formula; system; theory; remark; result
H interstitial in amorphous In-Si-O (In:Si = 5:1); simulation cell of 155 atoms, sample ID 4, Fermi level at the conduction band bottom, energies vs. ½H2; HISS; "a learned potential made the glass; not checked against measurements; includes a lasting rearrangement of the glass"; formation energy of a hydroxyl with two nearby trapped electrons at the most stable site in charge state -1 -0.21 eV
H interstitial in amorphous In-Sn-O (In:Sn = 5:1); simulation cell of 155 atoms, sample ID 6, Fermi level at the conduction band bottom, energies vs. ½H2; HSE06; "a learned potential made the glass; not checked against measurements"; "E_form (q = +1, most stable site) -1.75 eV; minimum E_form over sites (q = -1, non-hydride structures omitted at q = -1) 1.36 eV"
H at an interstitial site in amorphous In-Sn-Zn oxide (In:Sn:Zn = 4:1:1 at. ratio); simulation cell of 150 atoms, sample ID 5, Fermi level at the conduction band bottom, energies vs. ½H2; HISS; "a learned potential made the glass; not checked against measurements; includes a lasting rearrangement of the glass"; formation energy of a hydroxyl with two nearby trapped electrons at the most stable site in charge state -1 -0.06 eV
interstitial H in amorphous In-Hf oxide (In:Hf = 5:1); 155-atom sample no. 5, Fermi level at the conduction band minimum, against ½H2; DD-PBE0; "a learned potential made the glass; not checked against measurements"; "E_form (q = +1, most stable site) -0.70 eV; minimum E_form over sites (q = -1, non-hydride structures omitted at q = -1) 0.43 eV; formation energy of a hydroxyl with two nearby trapped electrons at the most stable site in charge state -1 -0.05 eV"